DFT results

- Y$_5$Ru$_2$O$_{12}$ (C2/m, #12): mBEEF largest local spin magnetic moment μ$_{spin}$ 1.781 Bohr magnetons
- UCuBi$_2$ (P4/nmm, #129), (100) face, 4.5 Å slab: HSE06 (remark: not the ground state) largest local spin magnetic moment μ$_{spin}$ 2.622 Bohr magnetons